Simulation summary

triclinic Zr7N8 (P-1, no. 2), B at an interstitial site; r²SCAN; binding energy Eb of one inserted B atom -1.90 eV; V(host + one B atom) − V(host) 0.5 Å^3; M_tot(host cell + one B atom) − M_tot(host cell) 0.00 μ_B
Zn4Se3S (I-42m); DD-RSH-CAM with spin-orbit coupling; calculated bandgap difference (lowest direct − fundamental, DD-RSH-CAM) 0.00 eV
tetragonal BaSr2GaO4F (I4/mcm, no. 140); r²SCAN; calculated electronic band gap 4.75 eV
tetragonal SmZn2Ga2 (I4/mmm, no. 139); r²SCAN; atomic volume 18.3 A^3/atom
cubic Co2ZnSi (Fm-3m, no. 225), (110) slab; r²SCAN; molecular H2O adsorption energy (DFT, r2SCAN) -0.32 eV
orthorhombic MnFe6Al5 (Cmmm, no. 65); r²SCAN; K0 96 GPa
ZrGe (Pnma); a learned potential, on slabs that it relaxed and DFT didn't; ⟨γ⟩_Wulff (MLIP-relaxed slabs, not DFT-relaxed) 1.64 J m-2; fractional contribution of the dominant facet family to the Wulff surface area, using MLFF-relaxed rather than DFT-relaxed slabs 40 %; Wulff shape flatness (MLIP-relaxed slabs, no DFT relaxation) 1.007; elongation of the Wulff construction from slabs optimized with a machine learning interatomic potential but not with DFT 1.12; sphericity Ψ of the Wulff construction from slabs optimized with a machine-learned interatomic potential and not with DFT 0.91
Fe5Zn3 (R-3m); r²SCAN; atomic volume 12.3 A^3/atom
Ca7Sn16TcO32 (Cm); r²SCAN; D_calc 5.40 g/cm3; E_coh per atom 4.90 eV per atom
MgIrO4 (P2/c), (110) surface; r²SCAN (remark: on (110), next to O); r2SCAN energy of H2 fragments coadsorbed on neighboring sites -2.94 eV
Tl2TeS4 (C2/m); r2SCAN+rVV10, without spin-orbit coupling, averaged at 300 K, over all directions; direction-averaged hole mass 0.48 mₑ
GdInO3 (P63cm), neutral Gd vacancy; r²SCAN; total magnetic moment change ΔM upon vacancy formation 6 μ_B
rhombohedral Co4Ga3Ge (R3, no. 146); r²SCAN; atomic volume 12.2 A^3/atom
tetragonal Ni5SiS2 (I4/mmm, no. 139); r²SCAN; D_calc 5.93 g/cm3; E_hull (compound itself excluded from the hull) -3 meV atom⁻¹; E_coh per atom 4.70 eV per atom; total density of states (TDOS) at EF 0.41 per eV per atom
monoclinic InOsO4 (P2/c, no. 13); r²SCAN; D_calc 8.65 g/cm3; E_coh per atom 5.03 eV per atom
cubic BaPtSi (P2_13, no. 198); r2SCAN+rVV10; total magnetic moment per atom 0.00 μ_B/atom
Ce4Si3S12 (R3c), (11-20) surface; r²SCAN; molecular H2 adsorption energy (DFT, r2SCAN) -0.15 eV
cubic La3Ga5O12 (Ia-3d, no. 230), Ni at an interstitial site; r2SCAN, against HSE06's band edges; EC − ED 1.65 eV; deepest defect level measured from the nearest band edge 2.25 eV
Mg2Zr3O8 (C2/m); r²SCAN; K0 126 GPa
CuCd2GaS4 (I-4), neutral S vacancy; r²SCAN; total magnetic moment change ΔM upon vacancy formation 0.00 μ_B
Mg4PdAl3Cr4S16 (P2/m); HSE06; maximum atomic magnetic moment μ_max 2.83 μ_B; Js 0.00 T; FM stabilisation energy against the most favourable competing order -13 meV per magnetic atom
monoclinic HfW2O8 (C2/c, no. 15); HSE06 with spin-orbit coupling where it matters, over all directions; effective mass of electrons 1.57 mₑ
orthorhombic CdGaSbTe (Pmn2_1, no. 31), (010) slab; r2SCAN+rVV10; valence band maximum below the vacuum level 4.79 eV
orthorhombic perovskite PbZrO3 (Pbam, no. 55), Mn on the Zr site; r2SCAN, against HSE06's band edges; EC − ED 3.56 eV; acceptor charge transition level referenced to the VBM 1.82 eV; deepest defect level measured from the nearest band edge 1.82 eV; defect luminescence band maximum 0.75 eV; classical capture barrier 0.11 eV